Q: What does HISS give for a thin film exposing the (010) face of manganese tetraboride (about 11 Å thick, with C for the outermost B) (remark: doubtful)?
A: The density of states N(E) averaged over approximately EF ± 0.2 eV is 0.095 states/eV per atom.

Task: estimate the r²SCAN result for a thin film exposing the (100) face of V4Rh5 (about 8 Å thick ({110} on the underlying cubic axes), with Ir for the outermost Rh).
Answer: density of states N(E) averaged over approximately EF ± 0.2 eV 1.022 states/eV per atom

Task: estimate the TM result for a two-dimensional (2D) nanosheet of HfZr2STe5 (space group Cm, monoclinic) (2 layers).
Answer: density of states N(E) averaged over approximately EF ± 0.2 eV 0.222 states/eV per atom

Q: What does HSE06 give for the (110) surface of Hf2ZrCoCu2Al3 (space group Amm2) (7.5 Å film)?
A: The density of states N(E) averaged over approximately EF ± 0.2 eV is 0.567 states/eV per atom.